1. Hf6CoP2 (space group P31m, No. 157): r²SCAN unit cell dimension a 7.304 Å, c-axis length 3.473 Å
2. BaSrS2O8 (space group P-3m1, No. 164), substitutional vanadium impurity at the S site, 1 out of 6: HSE unit cell dimension a 5.488 Å, c-axis length 8.062 Å, doped-site bond distance d_avg, averaged over the 4 nearest neighbours 1.694 Å, volumetric strain based on volume per atom 2.456 %
3. BaPbOsO6 (space group P312, No. 149): GGA-PBEsol unit cell dimension a 5.674 Å, c-axis length 5.391 Å
4. CuAu-ordered CuInS2 (space group P-4m2, No. 115), substitutional P impurity at the S site, 1 out of 16: r²SCAN unit cell dimension a 3.932 Å, c-axis length 5.496 Å, doped-site bond distance d_avg, averaged over the 4 nearest neighbours 2.351 Å, volumetric strain based on volume per atom 0.153 %
5. GaAl2As3 (space group Pm, No. 6), substitutional Zn impurity at the Al site (site 4 of 4), 12.5% Zn doping: r²SCAN unit cell dimension a 6.924 Å, unit-cell edge length b 4.002 Å, c-axis length 9.863 Å, doped-site bond distance d_avg, averaged over the 4 nearest neighbours 2.448 Å, volumetric strain based on volume per atom -0.242 %
6. Ba5GaSi2 (space group I4/mcm, No. 140): r²SCAN unit cell dimension a 8.510 Å, c-axis length 17.18 Å
7. SrCa2Zn2Si2 (space group R-3m): r²SCAN unit cell dimension a 4.202 Å, c-axis length 36.14 Å, density ρ 3.197 g/cm^3, mean distance to the closest neighbouring atom 2.754 Å, shortest interatomic distance 2.427 Å
8. Hf3TaSiGe (space group Aem2, No. 39): r²SCAN unit cell dimension a 9.044 Å, unit-cell edge length b 5.214 Å, c-axis length 9.209 Å, density ρ 12.50 g/cm^3, mean distance to the closest neighbouring atom 2.697 Å, average distance d_avg from Ge to the 10 nearest atoms 2.742 Å
9. alpha-Sr2VO4 (space group I4/mmm, No. 139), substitutional K impurity at the Sr site, 1 out of 10: r²SCAN unit cell dimension a 3.816 Å, c-axis length 12.61 Å, doped-site bond distance d_avg, averaged over the 9 nearest neighbours 2.732 Å, volumetric strain based on volume per atom 0.369 %
10. CdHg4Se3Te2 (space group Imm2, No. 44): r²SCAN unit cell dimension a 4.496 Å, unit-cell edge length b 4.497 Å, c-axis length 31.43 Å, density ρ 7.353 g/cm^3, mean distance to the closest neighbouring atom 2.717 Å, shortest interatomic distance 2.679 Å
11. Rb2NaNiF6 (space group Fm-3m, No. 225), substitutional Co impurity at the Ni site, 1 out of 4: r²SCAN unit cell dimension a 8.383 Å, doped-site bond distance d_avg, averaged over the 6 nearest neighbours 1.896 Å, volumetric strain based on volume per atom 0.519 %
12. HfGe (space group Fm-3m, No. 225), substitutional Si impurity at the Ge site, 1 out of 16: r²SCAN unit cell dimension a 5.413 Å, doped-site bond distance d_avg, averaged over the 6 nearest neighbours 2.689 Å, volumetric strain based on volume per atom -0.227 %
13. V3S4 (space group P6_3/m, No. 176), substitutional Ti impurity at the vanadium site, 1 out of 12: r²SCAN unit cell dimension a 9.130 Å, c-axis length 3.258 Å, doped-site bond distance d_avg, averaged over the 8 nearest neighbours 2.558 Å, volumetric strain based on volume per atom 1.369 %
14. Sc3GeS2 (space group P-3m1, No. 164), substitutional Co impurity at the Ge site, 1 out of 4: r²SCAN unit cell dimension a 3.633 Å, c-axis length 9.527 Å, doped-site bond distance d_avg, averaged over the 6 nearest neighbours 2.597 Å, volumetric strain based on volume per atom -2.076 %
15. TiPd2 (space group I4/mmm): r²SCAN unit cell dimension a 3.251 Å, c-axis length 8.675 Å; vs measured: a = 3.24, c = 8.48 Å (MoSi2 type)
16. CaPdPtGe2 (space group P4/nmm, No. 129): r²SCAN unit cell dimension a 4.350 Å, c-axis length 9.944 Å, density ρ 8.594 g/cm^3, mean distance to the closest neighbouring atom 2.642 Å, shortest interatomic distance 2.455 Å
17. WMoTe4 (space group Pmn2_1, No. 31), substitutional As impurity at the Te site (site 1 of 4), 6.25% As doping: r2SCAN+D3(BJ) unit cell dimension a 3.501 Å, unit-cell edge length b 6.311 Å, c-axis length 13.83 Å, doped-site bond distance d_avg, averaged over the 3 nearest neighbours 2.574 Å, volumetric strain based on volume per atom -1.891 %
18. FeAl3Si2 (space group I4cm), Co substituting for Fe, 1 in 4: r²SCAN unit cell dimension a 6.002 Å, c-axis length 9.507 Å, doped-site bond distance d_avg, averaged over the 10 nearest neighbours 2.476 Å, volumetric strain based on volume per atom -0.145 %
19. YPtAg2 (space group I4/mmm), In substituting for Ag, 1 in 18: r²SCAN unit cell dimension a 4.080 Å, c-axis length 9.133 Å, doped-site bond distance d_avg, averaged over the 12 nearest neighbours 3.021 Å, volumetric strain based on volume per atom 0.900 %
20. SrLu2O4 (space group Fddd, No. 70), substitutional Ba impurity at the Sr site, 1 out of 4: r²SCAN unit cell dimension a 9.658 Å, unit-cell edge length b 9.658 Å, c-axis length 9.696 Å, doped-site bond distance d_avg, averaged over the 4 nearest neighbours 2.465 Å, volumetric strain based on volume per atom 1.256 %
21. Sn6Ge9Si (space group Cm): r²SCAN unit cell dimension a 15.80 Å, unit-cell edge length b 4.213 Å, c-axis length 14.66 Å
22. HfTa2WSi2 (space group Fmm2, No. 42), substitutional Al impurity at the Si site, 1 out of 12: r²SCAN unit cell dimension a 5.066 Å, unit-cell edge length b 8.769 Å, c-axis length 8.752 Å, doped-site bond distance d_avg, averaged over the 10 nearest neighbours 2.646 Å, volumetric strain based on volume per atom 0.540 %
23. LaZnGa3 (space group I4mm), Al substituting for Ga (5-fold site), 1 in 15: r²SCAN unit cell dimension a 4.372 Å, c-axis length 10.42 Å, doped-site bond distance d_avg, averaged over the 5 nearest neighbours 2.588 Å, volumetric strain based on volume per atom 0.278 %
24. Li2TaNbO6 (space group Pmm2): GGA-PBEsol unit cell dimension a 3.910 Å, unit-cell edge length b 7.820 Å, c-axis length 4.039 Å